Simulation summary

- IrTbSi3 (I4mm), positive charge carriers (holes): r²SCAN + spin-orbit coupling (remark: The undoped crystal's own electrons and holes change the coefficient by 10 μV/K or more up to 10²¹ per cm³ at 300 K, up to 10²¹ at 600 K and up to 10²¹ at 900 K, and the second set's often at heavier doping and lower temperature too. Those values hang on the overlap, and on giving electrons and holes the same relaxation time. In the DFT code and without spin-orbit coupling, HSE06 gives these bands no gap) absolute Seebeck coefficient S(T = 600 K) at doping level N = 1e+18 cm⁻³ 4 μV K⁻¹, absolute Seebeck coefficient S(T = 600 K) at doping level N = 1e+19 cm⁻³ 4 μV K⁻¹, absolute Seebeck coefficient S(T = 600 K) at doping level N = 1e+20 cm⁻³ 4 μV K⁻¹, absolute Seebeck coefficient S(T = 600 K) at doping level N = 1e+21 cm⁻³ 5 μV K⁻¹
- YGaO3 (C2/c), holes: r²SCAN + spin-orbit coupling absolute Seebeck coefficient S(T = 600 K) at doping level N = 1e+18 cm⁻³ 715 μV K⁻¹, absolute Seebeck coefficient S(T = 600 K) at doping level N = 1e+19 cm⁻³ 516 μV K⁻¹, absolute Seebeck coefficient S(T = 600 K) at doping level N = 1e+20 cm⁻³ 320 μV K⁻¹, absolute Seebeck coefficient S(T = 600 K) at doping level N = 1e+21 cm⁻³ 134 μV K⁻¹
- AuCl (I4_1/amd), free carriers (electrons): HSE06 + spin-orbit coupling absolute Seebeck coefficient S(T = 600 K) at doping level N = 1e+18 cm⁻³ -362 μV K⁻¹, absolute Seebeck coefficient S(T = 600 K) at doping level N = 1e+19 cm⁻³ -179 μV K⁻¹, absolute Seebeck coefficient S(T = 600 K) at doping level N = 1e+20 cm⁻³ -52 μV K⁻¹
- ZrP2O6F2 (P-3m1), electrons: HSE06 + spin-orbit coupling absolute Seebeck coefficient S(T = 600 K) at doping level N = 1e+18 cm⁻³ -646 μV K⁻¹, absolute Seebeck coefficient S(T = 600 K) at doping level N = 1e+19 cm⁻³ -448 μV K⁻¹, absolute Seebeck coefficient S(T = 600 K) at doping level N = 1e+20 cm⁻³ -253 μV K⁻¹, absolute Seebeck coefficient S(T = 600 K) at doping level N = 1e+21 cm⁻³ -79 μV K⁻¹
- TaLi5O5 (C2/c), positive charge carriers (holes): HSE06 + spin-orbit coupling absolute Seebeck coefficient S(T = 600 K) at doping level N = 1e+18 cm⁻³ 828 μV K⁻¹, absolute Seebeck coefficient S(T = 600 K) at doping level N = 1e+19 cm⁻³ 629 μV K⁻¹, absolute Seebeck coefficient S(T = 600 K) at doping level N = 1e+20 cm⁻³ 431 μV K⁻¹, absolute Seebeck coefficient S(T = 600 K) at doping level N = 1e+21 cm⁻³ 233 μV K⁻¹
- Zn2SrSb2 (P-3m1), positive charge carriers (holes): HSE06 + spin-orbit coupling absolute Seebeck coefficient S(T = 600 K) at doping level N = 1e+18 cm⁻³ -57 μV K⁻¹, absolute Seebeck coefficient S(T = 600 K) at doping level N = 1e+19 cm⁻³ 155 μV K⁻¹, absolute Seebeck coefficient S(T = 600 K) at doping level N = 1e+20 cm⁻³ 101 μV K⁻¹
- NASICON-type RbSn2P3O12, positive charge carriers (holes): HSE06 + spin-orbit coupling (remark: The holes are so heavy that they may hop rather than move in bands, which the calculation assumes) absolute Seebeck coefficient S(T = 600 K) at doping level N = 1e+18 cm⁻³ 829 μV K⁻¹, absolute Seebeck coefficient S(T = 600 K) at doping level N = 1e+19 cm⁻³ 631 μV K⁻¹, absolute Seebeck coefficient S(T = 600 K) at doping level N = 1e+20 cm⁻³ 432 μV K⁻¹, absolute Seebeck coefficient S(T = 600 K) at doping level N = 1e+21 cm⁻³ 232 μV K⁻¹
- SnCdCu2Te4 (I-42m), positive charge carriers (holes): r²SCAN + spin-orbit coupling (remark: The undoped crystal's own electrons and holes change the coefficient by 10 μV/K or more up to 10¹⁹ per cm³ at 300 K, up to 10²⁰ at 600 K and up to 10²⁰ at 900 K, and the second set's often at heavier doping and lower temperature too. Those values, of which some even have their sign reversed, hang on the gap, and on giving electrons and holes the same relaxation time. r2SCAN usually makes a gap too narrow. HSE06 gives these bands a gap of 0.51 eV) absolute Seebeck coefficient S(T = 600 K) at doping level N = 1e+18 cm⁻³ -54 μV K⁻¹, absolute Seebeck coefficient S(T = 600 K) at doping level N = 1e+19 cm⁻³ 9 μV K⁻¹, absolute Seebeck coefficient S(T = 600 K) at doping level N = 1e+20 cm⁻³ 150 μV K⁻¹, absolute Seebeck coefficient S(T = 600 K) at doping level N = 1e+21 cm⁻³ 67 μV K⁻¹
- Al2InAg3Se6 (I-4), positive charge carriers (holes): HSE06 + spin-orbit coupling absolute Seebeck coefficient S(T = 600 K) at doping level N = 1e+18 cm⁻³ 643 μV K⁻¹, absolute Seebeck coefficient S(T = 600 K) at doping level N = 1e+19 cm⁻³ 446 μV K⁻¹, absolute Seebeck coefficient S(T = 600 K) at doping level N = 1e+20 cm⁻³ 259 μV K⁻¹, absolute Seebeck coefficient S(T = 600 K) at doping level N = 1e+21 cm⁻³ 109 μV K⁻¹
- Mg2Cd2Te3Se (C2), holes: r²SCAN + spin-orbit coupling absolute Seebeck coefficient S(T = 600 K) at doping level N = 1e+18 cm⁻³ 617 μV K⁻¹, absolute Seebeck coefficient S(T = 600 K) at doping level N = 1e+19 cm⁻³ 420 μV K⁻¹, absolute Seebeck coefficient S(T = 600 K) at doping level N = 1e+20 cm⁻³ 234 μV K⁻¹, absolute Seebeck coefficient S(T = 600 K) at doping level N = 1e+21 cm⁻³ 91 μV K⁻¹
- ZnSr2Si2O7 (P-42_1m), free carriers (electrons): HSE06 + spin-orbit coupling absolute Seebeck coefficient S(T = 600 K) at doping level N = 1e+18 cm⁻³ -478 μV K⁻¹, absolute Seebeck coefficient S(T = 600 K) at doping level N = 1e+19 cm⁻³ -283 μV K⁻¹, absolute Seebeck coefficient S(T = 600 K) at doping level N = 1e+20 cm⁻³ -114 μV K⁻¹
- AuSbO3 (C2/m), holes: HSE06 + spin-orbit coupling absolute Seebeck coefficient S(T = 600 K) at doping level N = 1e+18 cm⁻³ 220 μV K⁻¹, absolute Seebeck coefficient S(T = 600 K) at doping level N = 1e+19 cm⁻³ 379 μV K⁻¹, absolute Seebeck coefficient S(T = 600 K) at doping level N = 1e+20 cm⁻³ 199 μV K⁻¹, absolute Seebeck coefficient S(T = 600 K) at doping level N = 1e+21 cm⁻³ 65 μV K⁻¹
- ilmenite SnZnO3, free carriers (electrons): r²SCAN + spin-orbit coupling absolute Seebeck coefficient S(T = 600 K) at doping level N = 1e+18 cm⁻³ -394 μV K⁻¹, absolute Seebeck coefficient S(T = 600 K) at doping level N = 1e+19 cm⁻³ -204 μV K⁻¹, absolute Seebeck coefficient S(T = 600 K) at doping level N = 1e+20 cm⁻³ -66 μV K⁻¹
- LuPt2B (P6222), electrons: HSE06 + spin-orbit coupling absolute Seebeck coefficient S(T = 600 K) at doping level N = 1e+18 cm⁻³ 15 μV K⁻¹, absolute Seebeck coefficient S(T = 600 K) at doping level N = 1e+19 cm⁻³ 15 μV K⁻¹, absolute Seebeck coefficient S(T = 600 K) at doping level N = 1e+20 cm⁻³ 9 μV K⁻¹, absolute Seebeck coefficient S(T = 600 K) at doping level N = 1e+21 cm⁻³ -51 μV K⁻¹
- wolframite-type NbGaO4, free carriers (electrons): HSE06 + spin-orbit coupling absolute Seebeck coefficient S(T = 600 K) at doping level N = 1e+18 cm⁻³ -695 μV K⁻¹, absolute Seebeck coefficient S(T = 600 K) at doping level N = 1e+19 cm⁻³ -497 μV K⁻¹, absolute Seebeck coefficient S(T = 600 K) at doping level N = 1e+20 cm⁻³ -305 μV K⁻¹, absolute Seebeck coefficient S(T = 600 K) at doping level N = 1e+21 cm⁻³ -149 μV K⁻¹
- AlCdSbS (R3m), positive charge carriers (holes): HSE06 + spin-orbit coupling absolute Seebeck coefficient S(T = 600 K) at doping level N = 1e+18 cm⁻³ 483 μV K⁻¹, absolute Seebeck coefficient S(T = 600 K) at doping level N = 1e+19 cm⁻³ 290 μV K⁻¹, absolute Seebeck coefficient S(T = 600 K) at doping level N = 1e+20 cm⁻³ 127 μV K⁻¹, absolute Seebeck coefficient S(T = 600 K) at doping level N = 1e+21 cm⁻³ 52 μV K⁻¹
- IrYBa3O6 (R-3c), positive charge carriers (holes): r²SCAN + spin-orbit coupling (remark: The holes are so heavy that they may hop rather than move in bands, which the calculation assumes) absolute Seebeck coefficient S(T = 600 K) at doping level N = 1e+18 cm⁻³ 785 μV K⁻¹, absolute Seebeck coefficient S(T = 600 K) at doping level N = 1e+19 cm⁻³ 587 μV K⁻¹, absolute Seebeck coefficient S(T = 600 K) at doping level N = 1e+20 cm⁻³ 388 μV K⁻¹, absolute Seebeck coefficient S(T = 600 K) at doping level N = 1e+21 cm⁻³ 184 μV K⁻¹
- Ba3Te4O11 (P-1), positive charge carriers (holes): HSE06 + spin-orbit coupling (remark: The holes are so heavy that they may hop rather than move in bands, which the calculation assumes) absolute Seebeck coefficient S(T = 600 K) at doping level N = 1e+18 cm⁻³ 757 μV K⁻¹, absolute Seebeck coefficient S(T = 600 K) at doping level N = 1e+19 cm⁻³ 559 μV K⁻¹, absolute Seebeck coefficient S(T = 600 K) at doping level N = 1e+20 cm⁻³ 360 μV K⁻¹, absolute Seebeck coefficient S(T = 600 K) at doping level N = 1e+21 cm⁻³ 158 μV K⁻¹
- AuNa2KO2 (Pnnm), positive charge carriers (holes): r²SCAN + spin-orbit coupling (remark: The holes are so heavy that they may hop rather than move in bands, which the calculation assumes) absolute Seebeck coefficient S(T = 600 K) at doping level N = 1e+18 cm⁻³ 826 μV K⁻¹, absolute Seebeck coefficient S(T = 600 K) at doping level N = 1e+19 cm⁻³ 628 μV K⁻¹, absolute Seebeck coefficient S(T = 600 K) at doping level N = 1e+20 cm⁻³ 429 μV K⁻¹, absolute Seebeck coefficient S(T = 600 K) at doping level N = 1e+21 cm⁻³ 229 μV K⁻¹
- TiY4O4Se4 (C2/m), positive charge carriers (holes): HSE06 + spin-orbit coupling absolute Seebeck coefficient S(T = 600 K) at doping level N = 1e+18 cm⁻³ 658 μV K⁻¹, absolute Seebeck coefficient S(T = 600 K) at doping level N = 1e+19 cm⁻³ 461 μV K⁻¹, absolute Seebeck coefficient S(T = 600 K) at doping level N = 1e+20 cm⁻³ 269 μV K⁻¹, absolute Seebeck coefficient S(T = 600 K) at doping level N = 1e+21 cm⁻³ 119 μV K⁻¹
- Bi3SbSe6 (P2_1/m), free carriers (electrons): HSE06 + spin-orbit coupling absolute Seebeck coefficient S(T = 600 K) at doping level N = 1e+18 cm⁻³ -531 μV K⁻¹, absolute Seebeck coefficient S(T = 600 K) at doping level N = 1e+19 cm⁻³ -335 μV K⁻¹, absolute Seebeck coefficient S(T = 600 K) at doping level N = 1e+20 cm⁻³ -150 μV K⁻¹, absolute Seebeck coefficient S(T = 600 K) at doping level N = 1e+21 cm⁻³ -47 μV K⁻¹
- Bi2CaSr2 (P-3m1), free carriers (electrons): HSE06 + spin-orbit coupling absolute Seebeck coefficient S(T = 600 K) at doping level N = 1e+18 cm⁻³ -258 μV K⁻¹, absolute Seebeck coefficient S(T = 600 K) at doping level N = 1e+19 cm⁻³ -133 μV K⁻¹, absolute Seebeck coefficient S(T = 600 K) at doping level N = 1e+20 cm⁻³ -92 μV K⁻¹
- NH4AgMoS4 (I-4), free carriers (electrons): r²SCAN + spin-orbit coupling (remark: The undoped crystal's own electrons and holes change the coefficient by 10 μV/K or more up to 10¹⁸ per cm³ at 900 K, and the second set's often at heavier doping and lower temperature too. Those values hang on the gap, and on giving electrons and holes the same relaxation time. r2SCAN usually makes a gap too narrow. HSE06 gives these bands a gap of 2.02 eV) absolute Seebeck coefficient S(T = 600 K) at doping level N = 1e+18 cm⁻³ -716 μV K⁻¹, absolute Seebeck coefficient S(T = 600 K) at doping level N = 1e+19 cm⁻³ -518 μV K⁻¹, absolute Seebeck coefficient S(T = 600 K) at doping level N = 1e+20 cm⁻³ -323 μV K⁻¹, absolute Seebeck coefficient S(T = 600 K) at doping level N = 1e+21 cm⁻³ -154 μV K⁻¹
- HfAg3F7 (Cm), free carriers (electrons): HSE06 + spin-orbit coupling absolute Seebeck coefficient S(T = 600 K) at doping level N = 1e+18 cm⁻³ -531 μV K⁻¹, absolute Seebeck coefficient S(T = 600 K) at doping level N = 1e+19 cm⁻³ -334 μV K⁻¹, absolute Seebeck coefficient S(T = 600 K) at doping level N = 1e+20 cm⁻³ -153 μV K⁻¹, absolute Seebeck coefficient S(T = 600 K) at doping level N = 1e+21 cm⁻³ -42 μV K⁻¹
- Ta2Sr3O8 (C2/c), positive charge carriers (holes): r²SCAN + spin-orbit coupling (remark: The holes are so heavy that they may hop rather than move in bands, which the calculation assumes) absolute Seebeck coefficient S(T = 600 K) at doping level N = 1e+18 cm⁻³ 777 μV K⁻¹, absolute Seebeck coefficient S(T = 600 K) at doping level N = 1e+19 cm⁻³ 579 μV K⁻¹, absolute Seebeck coefficient S(T = 600 K) at doping level N = 1e+20 cm⁻³ 380 μV K⁻¹, absolute Seebeck coefficient S(T = 600 K) at doping level N = 1e+21 cm⁻³ 177 μV K⁻¹
- Rb2Si2O5 (C2/c), free carriers (electrons): r²SCAN + spin-orbit coupling absolute Seebeck coefficient S(T = 600 K) at doping level N = 1e+18 cm⁻³ -493 μV K⁻¹, absolute Seebeck coefficient S(T = 600 K) at doping level N = 1e+19 cm⁻³ -298 μV K⁻¹, absolute Seebeck coefficient S(T = 600 K) at doping level N = 1e+20 cm⁻³ -124 μV K⁻¹
- ordered BaTe0.5Se0.5 (R-3m), free carriers (electrons): r²SCAN + spin-orbit coupling absolute Seebeck coefficient S(T = 600 K) at doping level N = 1e+18 cm⁻³ -584 μV K⁻¹, absolute Seebeck coefficient S(T = 600 K) at doping level N = 1e+19 cm⁻³ -387 μV K⁻¹, absolute Seebeck coefficient S(T = 600 K) at doping level N = 1e+20 cm⁻³ -198 μV K⁻¹, absolute Seebeck coefficient S(T = 600 K) at doping level N = 1e+21 cm⁻³ -62 μV K⁻¹
- Ga2Se3 (I4_1md), positive charge carriers (holes): r²SCAN + spin-orbit coupling absolute Seebeck coefficient S(T = 600 K) at doping level N = 1e+18 cm⁻³ 606 μV K⁻¹, absolute Seebeck coefficient S(T = 600 K) at doping level N = 1e+19 cm⁻³ 410 μV K⁻¹, absolute Seebeck coefficient S(T = 600 K) at doping level N = 1e+20 cm⁻³ 234 μV K⁻¹, absolute Seebeck coefficient S(T = 600 K) at doping level N = 1e+21 cm⁻³ 102 μV K⁻¹
- VTa9O25 (I-4), positive charge carriers (holes): r²SCAN + spin-orbit coupling (remark: The holes are so heavy that they may hop rather than move in bands, which the calculation assumes) absolute Seebeck coefficient S(T = 600 K) at doping level N = 1e+18 cm⁻³ 782 μV K⁻¹, absolute Seebeck coefficient S(T = 600 K) at doping level N = 1e+19 cm⁻³ 584 μV K⁻¹, absolute Seebeck coefficient S(T = 600 K) at doping level N = 1e+20 cm⁻³ 387 μV K⁻¹, absolute Seebeck coefficient S(T = 600 K) at doping level N = 1e+21 cm⁻³ 199 μV K⁻¹
- CdSiN2 (Pna2_1), positive charge carriers (holes): r²SCAN + spin-orbit coupling absolute Seebeck coefficient S(T = 600 K) at doping level N = 1e+18 cm⁻³ 704 μV K⁻¹, absolute Seebeck coefficient S(T = 600 K) at doping level N = 1e+19 cm⁻³ 506 μV K⁻¹, absolute Seebeck coefficient S(T = 600 K) at doping level N = 1e+20 cm⁻³ 311 μV K⁻¹, absolute Seebeck coefficient S(T = 600 K) at doping level N = 1e+21 cm⁻³ 136 μV K⁻¹
- Sc2S3 (P-1), positive charge carriers (holes): HSE06 + spin-orbit coupling absolute Seebeck coefficient S(T = 600 K) at doping level N = 1e+18 cm⁻³ 608 μV K⁻¹, absolute Seebeck coefficient S(T = 600 K) at doping level N = 1e+19 cm⁻³ 411 μV K⁻¹, absolute Seebeck coefficient S(T = 600 K) at doping level N = 1e+20 cm⁻³ 225 μV K⁻¹, absolute Seebeck coefficient S(T = 600 K) at doping level N = 1e+21 cm⁻³ 82 μV K⁻¹
- Ba3Si6O12N2 (P-3), positive charge carriers (holes): HSE06 + spin-orbit coupling absolute Seebeck coefficient S(T = 600 K) at doping level N = 1e+18 cm⁻³ 760 μV K⁻¹, absolute Seebeck coefficient S(T = 600 K) at doping level N = 1e+19 cm⁻³ 561 μV K⁻¹, absolute Seebeck coefficient S(T = 600 K) at doping level N = 1e+20 cm⁻³ 364 μV K⁻¹, absolute Seebeck coefficient S(T = 600 K) at doping level N = 1e+21 cm⁻³ 170 μV K⁻¹